CaCd2Se2S (space group Cmc21) | r²SCAN+rVV10 | K$_{0}$: 49 GPa
GaZn$_{2}$PN$_{4}$ (space group I$\bar{4}$, No. 82) | r²SCAN+rVV10 | volume per atom: 10.5 Å3/atom
Ba3SbN (space group Pnma), (121) surface | r2SCAN | surface energy per unit area: 0.48 J m-2
MgIn$_{2}$O$_{4}$ (magnesium indate) (space group Imma, No. 74) | r²SCAN, of the electrons alone, at long wavelengths | birefringence δ: 0.031 | refractive index: 1.997
perovskite samarium scandium oxide | PBEsol | f-electron excitation energy to the unoccupied bands in the Hubbard-I approximation: 7.4 eV
Sc$_{3}$Ge$_{7}$ (010) surface (space group Cmmm, No. 65) | r²SCAN+rVV10 | surface energy per unit area: 1.05 J m-2
Ti$_{2}$CeO$_{5}$ (space group Pmmn, No. 59) | HSE06 | E$_{form}$: -3.33 eV atom⁻¹
Au$_{2}$Sr$_{3}$ (space group R$\bar{3}$, No. 148) | r2SCAN | rigidity modulus: 12 GPa | E-modulus: 31 GPa
YLa$_{3}$O$_{6}$ (space group Ia$\bar{3}$, No. 206) | HSE06 | calculated energy gap: 4.52 eV
γ-dicobalt silicate (210) surface | r2SCAN | surface energy per unit area: 1.34 J m-2
ordered Mg$_{0.25}$Cd$_{0.75}$S (210) surface (space group Pmn2$_{1}$, No. 31) | r²SCAN+rVV10 | surface energy per unit area: 0.58 J m-2
MoCa$_{2}$O$_{4}$ (space group Pbca, No. 61) | HSE06 | calculated minimum vertical gap between the valence and conduction bands: 1.79 eV | ρ: 4.36 g/cm3 | energy relative to competing phases: 40 meV atom⁻¹